Within r²SCAN+U shifted to the HSE06 gap, Fe6OF11 (space group P1, #1) is found to have a theoretical onset above band gap of 0.16 eV, an onset of direct absorption at 10 per μm of 3.48 eV, a direct absorption at 589 nm of 0.12 per μm and an efficiency of an ideal solar cell 0.5 μm thick by direct absorption of 7.2 %.